{"compound": "an adatom of Cr on free-standing monolayer 1T-PtSe2", "method": "hybrid DFT (HSE06)", "remark": "the same atoms are lower as another defect; such sites, shapes and spins missed their lab check", "vertical height of Cr above the outermost atomic layer of the monolayer, charge state 0 [Å]": 1.07, "Bader net charge on chromium in charge state 0 [e]": 0.90, "net spin magnetic moment (q = -1) [Bohr magnetons]": 3, "nearest-neighbour Cr–Se distance in charge state -1 [Å]": 2.30, "Bader net charge on chromium in charge state -1 [e]": 1.08}